First-principles data

Q: What does vdW-DF-cx give for CrMoP2 (space group P-6m2) (P-6m2 order with 6% unlike pairs) (remark: doubtful: it includes the strain energy of another functional's geometry)?
A: The ΔE relative to the P-6m2 ordered structure (12% unlike pairs) is 2.999 meV atom⁻¹.